Calculated properties

| crystal | symmetry | system | method | remark | result |
|---|---|---|---|---|---|
| cubic Y2O3 | Ia-3 | Si_{Y}-Zr_{Y} complex, charge -1, C1 symmetry, local vibrational mode: the highest of 2 found about its light atoms, mainly a stretch of O-Si | HSE06 at r2SCAN's lattice | its lab check passed, but had no case like this | harmonic frequency 763 1/cm |
| hydroxylated (101) face of α-cristobalite SiO2 with 4.9 OH nm⁻² present as single silanols | - | band of the Si-O stretch of OH bonded to Si (mixed with the motion of the slab's own bonds; 3 modes per cell) at the reacting site after the step Mo(CO)6 → Mo(CO)5* + CO, 1.6 nm² per periodic cell | PBEsol | such values missed their lab check in r2SCAN+rVV10; the product may have lower forms | intensity-weighted band centre (harmonic) 932 1/cm |
| Si0.5Ge0.5(100)-(2×1), with one H on each dimer atom | - | band of the bend of GeH bonded to Ge and two Si (2 modes per cell) at the reacting site before the step Si-H* + Hf(NEtMe)4 → Si-Hf(NEtMe)3* + HNEtMe, 1.2 nm² cell | rev-vdW-DF2 | one random arrangement of the alloy | intensity-weighted band centre (harmonic) 532 1/cm |
| zinc-blende GaAs | F-43m | C_{As}-Sn_{Ga} complex, charge 0, C3v symmetry, local vibrational mode: the 2nd highest of 2, mainly a stretch of Sn-C | r²SCAN | - | harmonic frequency 542 1/cm; vibrational wavenumber in the harmonic approximation using a cell with 64 sites and a single k point 523 1/cm; harmonic LVM frequency (defect carbon as ¹³C instead of ¹²C) 522 1/cm |
| β-Si3N4(0001) surface terminated with 6.0 NH2 and 6.0 NH per nm² | - | band of the C-C stretch of CH bonded to two C and Ru (mixed with the bend of CH bonded to two C and Ru; the higher in wavenumber of 2 such; one mode per cell) at the reacting site after the step Ru(chd)(CO)3 → Ru(chd)(CO)2* + CO (chd = 1,3-cyclohexadiene), 1.5 nm² per periodic cell | r2SCAN+rVV10 | such values missed their lab check in r2SCAN+rVV10; the product may have lower forms | harmonic vibrational frequency 1459 1/cm; harmonic frequency of the deuterated isotopologue (D replacing H) 1420 1/cm |
| pristine Ru(0001) | - | band of the in-plane vibration of H bonded to three Ru (the 3rd highest in wavenumber of 3 such; 2 modes per cell) at the reacting site after the step SiH2Cl* → SiH2* + Cl* (earlier: SiH2Cl2 dissociates at its bond to Cl), 1.0 nm² per periodic cell | rev-vdW-DF2 | such values missed their lab check in r2SCAN+rVV10; two H had left the Si atom beforehand, which the equation doesn't show; the product may have lower forms | intensity-weighted band centre (harmonic) 737 1/cm |
| hydroxylated α-Al2O3(0001) with a bridging OH density of 15.3 nm⁻² | - | band of the O-H stretch of hydrogen-bonded OH bonded to two Al (the lower in wavenumber of 2 such; one mode per cell) at the reacting site after the step O-SiMe3* + AlMe3 → O-AlMe2* + SiMe4 (earlier: SiMe3(NMe2) binds at O-H and loses NMe2 as HNMe2), 1.4 nm² per periodic cell | PBEsol | such values missed their lab check in r2SCAN+rVV10; the product may have lower forms | harmonic vibrational frequency 3398 1/cm |
| hydroxylated monoclinic HfO2(-111), with 2.3 terminal OH and 2.3 bridging OH per nm² | - | band of the antisymmetric Hf-O stretch of O bonded to two Hf and Ru (mixed with the antisymmetric Hf-O stretch of O bonded to three Hf and Ru; Ru-C stretch of CH bonded to two C and Ru; one mode per cell) at the reacting site after the step O-H* + RuCp2 → O-Ru(C5H5)* + CpH, 1.3 nm² cell | r2SCAN+rVV10 | such values missed their lab check in r2SCAN+rVV10; the product may have lower forms; less sure, as it couples to atoms that were held | harmonic vibrational frequency 432 1/cm; harmonic frequency of the deuterated isotopologue (D replacing H) 422 1/cm |
| H/Si(110) (H-capped everywhere but the reacting site) | - | band of the Si-H stretch of SiH bonded to three Si (2 modes per cell) beside the reacting site before the step SiH3Cl(g) → SiH3* + Cl* (at two bonded surface atoms (bare Si and bare Si)), 1.3 nm² per periodic cell | rev-vdW-DF2 | - | intensity-weighted band centre (harmonic) 2069 1/cm |
| ordered Hf0.5Zr0.5O2 | Pc | N_{O}-Y_{Hf} complex, polar orthorhombic phase, Hf and Zr in alternate (001) planes, charge +3, at a 3-fold site of O, C1 symmetry, local vibrational mode: the highest of 2 | r²SCAN | its lab check passed, but had no case like this | harmonic frequency 1132 1/cm; harmonic vibrational frequency with the defect's ¹⁴N replaced by ¹⁵N 1111 1/cm; harmonic LVM frequency with one ¹⁶O located 1.34 Å from the defect N replaced by ¹⁸O 1112 1/cm |
| pristine Mo(110) | - | band of the antisymmetric deformation of CH3 bonded to Mo and Si (the higher in wavenumber of 2 such; 2 modes per cell) at the reacting site before the step Cl* + SiMe3* → SiMe3Cl (earlier: SiMe3Cl dissociates at its bond to Cl), 1.1 nm² per periodic cell | rev-vdW-DF2 | such values missed their lab check in r2SCAN+rVV10 | intensity-weighted band centre (harmonic) 1412 1/cm |
| bixbyite Sc2O3 | - | F_{O}-H_{i} complex, charge 0, C1 symmetry, local vibrational mode: the 2nd highest of 3 | HSE06 at r2SCAN's lattice | - | vibrational wavenumber in the harmonic approximation using a cell with 80 sites and a single k point 1299 1/cm |